DFT results

Within r2SCAN+rVV10, tricarbonyl(cycloheptatriene)molybdenum adsorbed on a full inhibitor layer of bis(dimethylamino)dimethylsilane (bound by SiMe2(NMe2)2 → SiC6H17N2* + ½ H2; 2.0 per nm²), less one molecule per cell, on bare molybdenum(110) (surface cell area 1.54 nm²) (remark: the adsorbed molecule has taken so much charge that it has all but reacted) is found to have a nearest molecule-to-surface Mo-Mo distance of 2.81 angstrom.